Computed values

PBEsol on HSE06 geometries run on β-silicon nitride (space group P6_3/m, #176), P_Si, charge -2, spin 1/2, about C1 symmetry, nucleus: N with 2 Si at 1.73 Å and 1 P at 1.76 Å, 1.76 Å from the atom with the most spin (remark: this charge is never the stable one) finished: a_iso(¹⁴N) = -0.31 MHz, axial part b of the ¹⁴N hyperfine interaction (A∥ = a_iso + 2b) = 2.50 MHz, ¹⁴N quadrupole coupling constant e²qQ/h = -2.70 MHz, spin density integrated over the atom's Voronoi cell = 0.058 electrons